{"formula": "amorphous SiO2 with 4.1 OH per nm²", "case": "inhibitor layer of hexafluoroacetylacetone (enol) (bound by Hhfac + OH* → C5HO2F6* + H2O), 1.45 nm² cell", "xc": "ωB97M-V//r2SCAN+rVV10", "remark": "r2SCAN+rVV10 missed its lab check on layers' densities and losses; one patch of a glass that a learned potential made; the full layer is unfavourable at 200 °C and 100 Pa; the slab has a lower form; this layer may not form", "saturation uptake per unit area, until sites run out or further molecules gain over 0.5 eV less than the first [molecules per nm²]": 2.8}
{"formula": "bare Ru(0001)", "case": "inhibitor layer of butylphosphonic acid (bound by BuPO3H2 → PC4H10O3* + ½ H2), 1.57 nm² cell", "xc": "optB88-vdW//r2SCAN+rVV10", "remark": "r2SCAN+rVV10 missed its lab check on layers' densities and losses", "saturation uptake per unit area, until sites run out or further molecules gain over 1.7 eV less than the first [molecules per nm²]": 5.7}